Simulation summary

Crystal & Theory & Valence offset (film less substrate) [eV] & Conduction offset (film less substrate) [eV] \\
\hline
I4/mmm barium orthostannate (001)/Fm$\bar{3}$m magnesium oxide (100) interface & r²SCAN+rVV10 with HSE06 band edges & -0.330 & -2.60 \\
I4/mmm RbAgO(100) on Fd-3m CoAl2O4(111) & r²SCAN+rVV10 with HSE06 band edges & 1.28 & -0.928 \\